{"formula": "In1 Te1", "case": "two-dimensional structure, bilayer, one layer rotated by 180°, Te directly above In", "xc": "HSE06@PBE", "computed direct band gap [eV]": 1.683}